DFT results

Task: estimate the r2SCAN result for trigonal CaAl2C2 (P-3m1).
Answer: volume per atom 13.0 A^3/atom